Calculated properties

LaRhAsN [P4/nmm] by r²SCAN -> bulk modulus of elasticity 142 GPa